Calculated properties

We ran HSE06+D3(BJ) on Nb2TiSe6 [C2/m] and found that its density of states within about 0.2 eV of the Fermi level is 0.462 states/eV per atom.
When HoNiGe2 [Cmcm] is calculated with DFT (LDA), the density of states within about 0.2 eV of the Fermi level is 4.499 states/eV per atom, the spin polarisation near the Fermi level is -91.31 % and the largest spin moment on one atom is 3.540 μB.
When a (010)-oriented surface of Sc3NiZn2 [Cmmm] (d_slab = 6.9 Å) is calculated with WC, the density of states within about 0.2 eV of the Fermi level is 1.225 states/eV per atom.
We ran rev-vdW-DF2 on a sheet of Pt3SSe2Te3 [Cm] (2 ML) and found that its density of states within about 0.2 eV of the Fermi level is 0.250 states/eV per atom.
When a (10-10) film of Sc3Ga (about 11 Å thick, with Fe for the outermost Sc) is calculated with DFT (r2SCAN), the density of states within about 0.2 eV of the Fermi level is 0.772 states/eV per atom, the spin polarisation near the Fermi level is -4.21 % and the largest spin moment on one atom is 3.004 μB.
When a (001)-oriented surface of Ir8Rh2Co [C2/m] (d_slab = 5.8 Å) is calculated with r2SCAN+rVV10, the density of states within about 0.2 eV of the Fermi level is 1.305 states/eV per atom, the spin polarisation near the Fermi level is -5.18 % and the largest spin moment on one atom is 2.151 μB.
We ran MS-B86bl on V2WMo2 [R-3m] and found that its density of states within about 0.2 eV of the Fermi level is 0.577 states/eV per atom.
When the (100) surface of Rh4Co5 [I4/mmm] (7.7 Å film) is calculated with hybrid DFT (HSE06) (remark: doubtful: the run may have ended in a false, metastable or unconverged electronic or spin state), the density of states within about 0.2 eV of the Fermi level is 0.389 states/eV per atom, the spin polarisation near the Fermi level is -22.26 % and the largest spin moment on one atom is 2.363 μB.